Calculated properties

## BaInTaO5 (barium indium tantalum oxide), (110) thin film, roughly 11 angstroms thick, using the ordered phase's crystallographic axes, outermost barium atoms replaced by lead
DFT-HSE06 results
computed band gap E_g: 4.20 eV

## intermetallic Ca4Ag2AuBi (R-3m, No. 166)
vdW-DF-cx results
computed band gap E_g: 0.00 eV

## Ta4GaTe3SeS4 (R3m)
DFT-HSE06 results
computed band gap E_g: 0.00 eV

## AlGeLiO6Si (P2, No. 3)
DFT-HSE06 results
computed band gap E_g: 6.18 eV

## S2Se4Sn2Zr (Cm, No. 8), 2D slab, 1 layer thick
DFT (LDA) results
computed band gap E_g: 0.33 eV

## Pt6Ni5Al (C2/m), (100) surface, 6.5 Å film
BEEF-vdW results
computed band gap E_g: 0.00 eV

## intermetallic SrGaBi (Pnma, No. 62), (100)-oriented surface, 12.5 Å thick film
DFT-HSE06 results
computed band gap E_g: 0.00 eV

## Y4Ag3Zn (P4/mmm), (110) surface, 5.0 Å film
DFT-HSE06 results
computed band gap E_g: 0.00 eV

## intermetallic InGaBi2 (I-42d, No. 122), (110)-oriented surface, 4.6 Å thick film
DFT-HSE06 results
computed band gap E_g: 1.13 eV

## Nb6Mo5Al (Immm), (001) surface, 6.8 Å film
DFT-HSE06 results
computed band gap E_g: 0.00 eV

## intermetallic MoNi2 (Cmcm, No. 63), (001)-oriented surface, 4.2 Å thick film
MS1 results
computed band gap E_g: 0.00 eV

## intermetallic Fe4CoPt2Ni (P4mm, No. 99), (110)-oriented surface, 3.8 Å thick film
DFT-HSE06 results
computed band gap E_g: 0.00 eV

## intermetallic Pd2Au2Cu (C2/m, No. 12)
HISS results
computed band gap E_g: 0.00 eV

## MgAl2SeS3 (Cm)
GW (G0W0 from HSE06) results
computed band gap E_g: 4.49 eV

## intermetallic PtNi2Cu3 (R-3m, No. 166), (0001)-oriented surface, 18.8 Å thick film
r2SCAN+rVV10 results
computed band gap E_g: 0.00 eV

## As3B2In2P (Cm, No. 8), (010)-oriented surface, 5.6 Å thick film
r2SCAN+D3(BJ)-ATM results
computed band gap E_g: 0.29 eV

## W3Se4STe (Cm)
MS0 results
computed band gap E_g: 1.12 eV

## intermetallic Pt4Sn (Imma, No. 74), (001)-oriented surface, 7.3 Å thick film
DFT-HSE06 results
computed band gap E_g: 0.00 eV

## Mg2Au3Cu (Cmmm), (010) surface, 13.4 Å film
DFT-r2SCAN results
computed band gap E_g: 0.00 eV

## BiCl4Se2 (P-1, No. 2)
GW (G0W0 from r2SCAN) results
computed band gap E_g: 2.59 eV

## GeRu2Sn (P4/mmm, No. 123), (110)-oriented surface, 8.7 Å thick film
DFT-HSE06 results
computed band gap E_g: 0.00 eV

## HgP2 (Cm), (11-20) surface, 6.7 Å film
r2SCAN+SOC results
computed band gap E_g: 0.00 eV

## intermetallic HfZr2Ni3Ga3 (Amm2, No. 38)
MS-B86bl results
computed band gap E_g: 0.00 eV

## Ge2Li2LuPt2Y (P-4m2, No. 115)
DFT-PBEsol results
computed band gap E_g: 0.50 eV

## intermetallic Ba2SrAg (R3m, No. 160), (11-20)-oriented surface, 9.0 Å thick film
DFT-HSE06 results
computed band gap E_g: 0.00 eV

## intermetallic AuCu2Zn, (110) thin film, approximately 9 Å in thickness, {101}-oriented in the parent tetragonal frame, silver in place of the outermost gold
DFT-HSE06 results
computed band gap E_g: 0.00 eV

## Rh2Ni3, (001) film, about 13 Å thick ({110} on the underlying cubic axes)
PBEsol+DMFT results
computed band gap E_g: 0.00 eV

## Co2GeSiW (Cmcm, No. 63)
BEEF-vdW results
computed band gap E_g: 0.00 eV

## intermetallic LiNbOsSn (F-43m, No. 216), (110)-oriented surface, 13.4 Å thick film
DFT-HSE06 results
computed band gap E_g: 0.00 eV

## intermetallic CaSn2Bi2 (Cmcm, No. 63)
DFT-r2SCAN results
computed band gap E_g: 0.00 eV

## Nb2W2Mo3 (C2/m), (001) surface, 21.1 Å film
DFT-HSE06 results
computed band gap E_g: 0.00 eV

## Nb2TiVO8 (niobium titanium vanadium oxide) (Cmmm, No. 65), (100)-oriented surface, 9.9 Å thick film
DFT-HSE06 results
computed band gap E_g: 0.00 eV